DFT results

1. Y2Mo3Ge4 (space group #62): r2SCAN meta-GGA incompressibility 148 GPa
2. LaMg3Ir (space group #11): r2SCAN meta-GGA incompressibility 52 GPa
3. BaCuNiF7 (space group C2): r²SCAN+U incompressibility 70 GPa
4. La4Rh2Au (space group #122): r2SCAN meta-GGA incompressibility 57 GPa